DFT results

Formula; Case; Functional; Remark; Result
polar orthorhombic ZrO2 with Sn substituting for 25% of the cations; zero stress, one Zr24Sn8O64 special quasirandom structure (SQS); r2SCAN+rVV10; not checked against measurements; "cell parameter a 5.336 Å; b-axis lattice parameter 5.039 Å; lattice constant c 5.098 Å"
elementary reaction *Al(Me-amd)(C2H5)2 → *Al(Me-amd)(C2H5) + *C2H5 on CoAl(110) (Al/Co termination); Me-amd: N,N'-dimethylacetamidinate; harmonic transition-state theory on RPBE//rev-vdW-DF2; -; "log10 of the reverse rate coefficient in s⁻¹ per surface site at 300 °C, for unit coverages of the reacting species 0.1; log10 of the fraction of gas-phase collisions with the surface that lead to reaction at 300 °C -17.7"